Simulation summary

At the r2SCAN+rVV10 level, CsAuCl2 in Cccm shows a net magnetization of 0.0 μB per atom. According to r²SCAN, K3NiO2 in P4/mmm has a net magnetization of 0.0 μB per atom.